formula, symmetry, system, theory, remark, highest phonon wavenumber at q = 0 (without LO–TO splitting) [1/cm]
tetragonal scandium tin telluride ScSnTe, "P4/nmm, no. 129", "+1% biaxial strain in the (001) plane, other dimensions held", DFT (PBEsol), without LO-TO splitting, 194